DFT results

Within rev-vdW-DF2//r²SCAN+rVV10, CHF3 adsorbed on α-cristobalite SiO2(101) with 4.9 single silanols per nm² (coverage 0.61 per nm², intact) (remark: the same calculation in r2SCAN+rVV10 missed its lab check) is found to have a binding energy to the surface (negative if bound) of -0.25 eV.
BH3 at the mono-H-terminated Si(111) surface, one H per topmost Si (coverage 0.87 per nm², intact) was studied in ωB97M-V//r²SCAN+rVV10 (remark: not checked against measurements; counts from the monomer, though the vapour can be largely dimers), where its binding energy to the surface (negative if bound) equals -0.65 eV.